{"compound": "HfTe2", "space_group": "R-3m, No. 166", "method": "optB86b-vdW", "remark": "without LO-TO splitting", "highest optical phonon frequency at Γ [cm-1]": 177}
{"compound": "α-KrF2", "system": "6 GPa", "method": "HSE06+BSE", "lowest direct exciton binding energy [eV]": 3.727, "E_X (lowest bright state) [eV]": 2.660}
{"compound": "Y3NbN4", "space_group": "Cmmm", "method": "vdW-DF3-opt1", "N(E) within ~0.2 eV of E_F [states/eV per atom]": 0.247}
{"compound": "Na2AuH5", "space_group": "I4mm, No. 107", "method": "r2SCAN", "remark": "without LO-TO splitting", "highest optical phonon frequency at Γ [cm-1]": 2084}
{"compound": "CaTlInBrCl3", "space_group": "Cm", "method": "r2SCAN", "calculated band gap [eV]": 3.59}
{"compound": "Be2Cd3STe4", "space_group": "R3m", "method": "GW (G0W0 from r²SCAN)", "calculated lowest direct band-gap energy E_dir [eV]": 1.480}
{"compound": "La2Au3Si", "space_group": "Pmm2, No. 25", "method": "PBEsol", "N(E) within ~0.2 eV of E_F [states/eV per atom]": 0.605, "Hill shear modulus [GPa]": 28.62, "isotropic Young's modulus in the Voigt–Reuss–Hill (VRH) scheme [GPa]": 77.49, "free-carrier plasma energy averaged over all directions [eV]": 3.621, "bulk resistivity × MFP, directional mean [10⁻¹⁶ Ω m²]": 17.81, "ν (Hill average)": 0.354}
{"compound": "Sc2PdAg", "space_group": "Fm-3m, No. 225", "method": "PET-OMAD-S (machine-learned potential)", "compression modulus [GPa]": 101}
{"compound": "Ag2CdGeS2Se2", "space_group": "Fmm2, No. 42", "method": "HSE06", "density ρ [g/cm3]": 5.195, "mean nearest-neighbour (NN) spacing [Å]": 2.393, "unit cell dimension a [Å]": 8.040, "b [Å]": 8.255, "unit-cell parameter c [Å]": 12.00, "mean distance between the germanium site and the 4 closest atoms [Å]": 2.303}
{"compound": "SnPb5O8", "space_group": "P-1, No. 2", "method": "r2SCAN", "calculated band gap [eV]": 2.89}
{"compound": "Zn2Si", "space_group": "Fm-3m, No. 225", "system": "-1% biaxial strain parallel to (001)", "method": "HSE12s", "calculated band gap [eV]": 0.00}
{"compound": "Zr4C2AsSe", "space_group": "P-6m2, No. 187", "method": "r²SCAN+SOC", "N(E) within ~0.2 eV of E_F [states/eV per atom]": 0.367}